## HfAuAgZn (F-43m)
SCAN results
average volume per atom: 17 Å³/atom